substitutional La on the Ti site in amorphous TiN, average over sites; RPBE on r2SCAN geometries (remark: not checked against measurements; a learned potential made the glass; sites were chosen for an easy hop of the host's atom); vacancy-mediated migration barrier into an adjacent Ti vacancy 0.74 eV
substitutional Mo on the Ti site in amorphous TiB₂, average over sites; r²SCAN (remark: not checked against measurements; a learned potential made the glass; sites were chosen for an easy hop of the host's atom); vacancy-mediated migration barrier into an adjacent Ti vacancy 2.45 eV